Task: estimate the HSE06 result for BaPtZn₃ (I4mm).
Answer: computed E_gap 0.0 eV

Q: What does HSE06 give for the tantalum (311) surface (Im-3m) (slab thickness = 3.5 Å)?
A: The computed E_gap is 0.0 eV.
Measurements on bulk Ta (Im-3m) find a band gap of 0 eV (a metal, no gap).

Q: What does r²SCAN give for Hf₄ZrS₈Te₂ (C2/m) (remark: doubtful: the gap is so narrow that the bands may be crossed or inverted)?
A: The computed E_gap is 0.1 eV.

Q: What does PBEsol give for the (110) surface of AuCu3 (Pmmm) (4.3 Å film)?
A: The computed E_gap is 0.0 eV.
When bulk AuCu3 (Fm-3m) is measured, the band gap is 0 eV (a metal, no gap).

Q: What does HISS give for an isolated sheet of copper sulfate (P2₁/m) (1-layer-thick film) (remark: not the ground state)?
A: The computed E_gap is 4.6 eV.

Task: estimate the HSE06 result for LiSn₃BiTe₅ (R3m).
Answer: computed E_gap 0.5 eV

Task: estimate the r2SCAN+rVV10 result for the Ta₂Mn (001) surface (I4/mmm) (slab thickness = 14.5 Å).
Answer: computed E_gap 0.0 eV

Q: What does rVV10 give for a sheet of ZrSeTe (P63mc) (5 layers)?
A: The computed E_gap is 0.0 eV.

Q: What does r²SCAN give for Ba₈Pd₄Te₃S (C2/m)?
A: The computed E_gap is 0.8 eV.

Q: What does HSEsol give for Sr₂CuO₂Br (R-3m)?
A: The computed E_gap is 4.0 eV.

Q: What does HISS give for ScZrAl (I4mm)?
A: The computed E_gap is 0.0 eV.

Task: estimate the HISS result for the Sc₃NiZn₂ (110) surface (P4/mmm) (slab thickness = 6.8 Å).
Answer: computed E_gap 0.0 eV